* BiGaTeO6 in P-31c: PBE E_form -1.3 eV/atom
* K2Be5P4 in Cm: r2SCAN E_form -0.4 eV/atom